DFT results

Formula  Symmetry  Theory  Average volume per atom [Å3/atom]
rhombohedral AuAg₄  R3̄m, no. 166  EAM (force field)  17.0
monoclinic Sn₂GeTe₂Se₂  C2/m, no. 12  HISS+SOC  27.8
cubic NbMo₂  Fd3̄m, no. 227  PET-OMat-S (machine-learned potential)  17.3
rhombohedral SrPdNiZn  R3m, no. 160  MACE-MPA-0 (machine-learned potential)  21.4
orthorhombic Ca₈BiAs₃O₂  Amm2, no. 38  DFT (PBEsol)  23.2
monoclinic Co₃Cu₅  P2/m, no. 10  EAM (force field)  11.6
monoclinic ordered ZnSiAs₁.₅P₀.₅  C2, no. 5  mBEEF  20.9
SrAg2In5  Immm  PET-MAD-S 1.6 (machine-learned potential)  25.2